DFT results

Iridium substituting for aluminum in wurtzite AlN (charge -2, spin 1, about C3v symmetry, nucleus: Al with 4 N at 1.87 to 1.90 Å, 5.16 Å from the atom with the most spin, mean of 6 alike) was studied in r2SCAN on HSE06 geometries (remark: the isotropic part lacks core polarization), where its a_iso(²⁷Al) equals 1.80 MHz and its ²⁷Al anisotropic hyperfine constant b (A∥ = a + 2b) equals 0.26 MHz.
Hf on Al's site next to Mg on Al's site in θ-Al2O3 (C2/m) (charge -1, spin 1/2, on the Al site with 6 O at a mean 1.93 Å and the Al site with 6 O at a mean 1.93 Å, about C1 symmetry, nucleus: Al with 4 O at 1.75 to 1.80 Å, 3.01 Å from the atom with the most spin) was studied in r2SCAN on HSE06 geometries (remark: the isotropic part lacks core polarization), where its a_iso(²⁷Al) equals 18.3 MHz and its ²⁷Al anisotropic hyperfine constant b (A∥ = a + 2b) equals 5.98 MHz.